Simulation summary

With DFT-HSE06, we obtain for ScGe2 (P21/m) a density of states within about 0.4 eV of the Fermi energy of 0.335 states/eV per atom.

Calculations on a 2D sheet of ScGeBiTe4 (R3m) (1 monolayer) with optB88-vdW (remark: doubtful) yield an E_vac − E_CBM of 4.98 eV.

With DFT-PBEsol, we obtain for a cerium dopant on a lanthanum site (Ce_La) (4-fold site) in La3NbO7 (Cmcm) (1 of 12 replaced) a length of lattice vector a of 11.09 angstrom, a unit-cell parameter b of 7.506 angstrom, a unit-cell parameter c of 7.715 angstrom, a mean dopant–neighbour distance over the 4 closest atoms of 2.344 angstrom and a ΔV/V (per-atom volumes) of -0.206 %.

With rVV10, we obtain for a (010)-oriented InAl4As3Sb2 surface (Cm) (d_slab = 6.3 Å) an ionization energy of 5.24 eV.

With DFT-PBEsol, we obtain for the neutral calcium vacancy (V_Ca) in CaPd3S4 (Pm-3n) (32-atom cell, μi = μi(pure element)) an energy of formation of 6.31 eV.

With SG4, we obtain for a 2D sheet of NbW4S8Se2 (Cm) (2 layers thick) a calculated bandgap energy of 0.00 eV.

Calculations on the (100) surface of SrMgGe (Pnma) (11.6 Å film) with HISS (remark: doubtful: it includes the strain energy of another functional's geometry) yield a surface energy per unit area of 1.16 J m-2.

With WC, we obtain for a (100)-oriented Mg8Bi surface (I4/mmm) (d_slab = 9.7 Å) a density of states within about 0.2 eV of the Fermi energy of 0.438 states/eV per atom.

With DFT-r2SCAN, we obtain for an oxygen dopant on a fluorine site (O_F) in Cs2CaMnF6 (Fm-3m) (1 of 18 replaced) a net spin magnetisation per cell of 14 μ_B and a largest on-site spin moment of 4.446 μ_B.

With LAK, we obtain for a neutral Na vacancy in NaLiBa2H6 (P4/mmm) (40-atom cell, from the pure elements) (remark: doubtful: it includes the strain energy of another functional's geometry) an energy of formation of 3.26 eV.

Calculations on Ca5Pb3 (P63/mcm) with DFT-r2SCAN yield a length of lattice vector a of 9.421 angstrom and a unit-cell parameter c of 6.901 angstrom.

Calculations on Cd substituting for Zn in CuZnRhO4 (Imma) (1 in 4) with optPBE-vdW yield a ΔE_sub of 0.84 eV.

With SOGGA, we obtain for a thin (010)-oriented layer of AuSn4 (thickness t ≈ 12 Å) a vacuum work function of 4.01 eV.

Calculations on RbKCdO2 (I4mm) with DFT-PBEsol yield a hole effective mass (harmonic mean over directions) of 1.988 m_e, a Hill shear modulus of 12.91 GPa, an E_VRH of 33.83 GPa, an elastic stiffness constant C11 of 39.12 GPa and an elastic stiffness constant C12 of 16.30 GPa.

Calculations on a neutral Cd vacancy (site 1 of 4) in Cd8STe7 (Amm2) (32-atom cell, from the pure elements) with r2SCAN+SOC (remark: doubtful: it includes the strain energy of another functional's geometry) yield an energy of formation of 2.66 eV.

Calculations on a neutral molybdenum antisite on the zirconium site (Mo_Zr) in Zr2MoRh (Fm-3m) (calculated in a cell of 32 atoms) with DFT-r2SCAN yield a mean radial displacement of the defect's first coordination shell (positive outward) of -0.061 angstrom and a maximum change in position of a host atom of 0.118 angstrom.